1. amorphous SiO₂ bearing 1.4 free OH groups per nm², reaction Si* + NbCl5(g) → [1 Nb in Si's place, with 1 Cl adsorbed]* + SiCl4(g) at a top Si atom (originally bonded to 4 O), simulation cell with a 1.45 nm² cross-section parallel to the surface: ωB97M-V//r2SCAN+rVV10 (remark: not checked against measurements; a state may be metastable; one patch of a glass that a learned potential made; the site is in a strained three-membered ring; the surface is metastable, as it has a lower form) energy change of the conversion reaction -0.19 eV
2. silicon carbide in F4̄3m, hydrogen interstitial at the Si-core 90-degree Shockley partial, Burgers vector 1/6⟨112⟩, line along ⟨110⟩, glide plane (111), core structure: glide set, with the double-period reconstruction, one defect per 12.3 Å of line: DFT-r2SCAN nearest-neighbor distance of H at the dislocation core, charge state +1 1.49 Å, Löwdin atomic charge of H at the dislocation core (defect charge state +1) -0.13 e, separation between the most favourable binding site and the centre of the dislocation core in charge state +1 1.6 Å, excess Voronoi volume of its most stable site in the clean dislocation core, for charge state +1 3.5 %
3. gaseous ZnMe2(OMe2), name: (dimethyl ether)dimethylzinc: G0W0@ωB97X-D3(BJ)//ωB97X-D3(BJ) (remark: not checked against measurements) EB of occupied level 2 (numbered from the HOMO, degenerate levels grouped) 10.3 eV, EB of occupied level 3 (numbered from the HOMO, degenerate levels grouped) 11.0 eV, EB of occupied level 4 (numbered from the HOMO, degenerate levels grouped) 12.8 eV, EB of occupied level 5 (numbered from the HOMO, degenerate levels grouped) 13.1 eV, EB of occupied level 6 (numbered from the HOMO, degenerate levels grouped) 13.1 eV, EB of occupied level 7 (numbered from the HOMO, degenerate levels grouped) 14.2 eV
4. inward hopping of N at the Si termination of tetragonal MoSi₂(112), most weakly bound atom of a 4.8 atoms/nm² N adlayer (4 per cell), the rest remaining adsorbed, from its most stable subsurface site within 2.15 Å of the surface to its most stable site at a depth of 2.15–4.3 Å: rev-vdW-DF2 (remark: not checked against measurements; not the effective barrier, as the route passes a lower minimum that would trap the atom) transition-state energy relative to the initial state, excluding zero-point energy 1.65 eV